Calculations on a sheet of PtS₂ (platinum(IV) sulfide) (P3̄m1, No. 164) (layer count 1) with DFT-PBE yield an electron affinity (EA) of 4.32 eV. With optB88-vdW, we obtain for a sheet of HfZrO4 an electron affinity (EA) of 3.58 eV. With vdW-DF2, we obtain for a sheet of Si₃H (outermost H replaced by Br) an electron affinity (EA) of 4.21 eV. With DFT-PBE, we obtain for the (010) surface of orthorhombic ZnSiN2 (Pna21) (15.8 Å film) an electron affinity (EA) of 3.55 eV.